Task: estimate the MACE-MPA-0 (machine-learned potential) result for the (110) surface of Zr5AgIn4 [P4/mmm] (8.8 Å film).
Answer: surface energy 1.23 J/m2

Task: estimate the DFT-HSE06 result for the neutral point defect V_Se (next to 2 Hf and 1 Sn) in a sheet of Hf1 S2 Se4 Sn2 (27-atom host supercell) (remark: doubtful).
Answer: electron affinity 5.15 eV

Q: What does optB88-vdW give for K8Na3Tl13 [R-3m]?
A: The density of states within about 0.4 eV of the Fermi level is 0.474 states/eV per atom.

Task: estimate the DFT-PBEsol result for Ge substituting for Si (next to 6 Ti) in WTi5C4Si2 [P3m1] (1 in 8).
Answer: density of states within about 0.4 eV of the Fermi level 0.307 states/eV per atom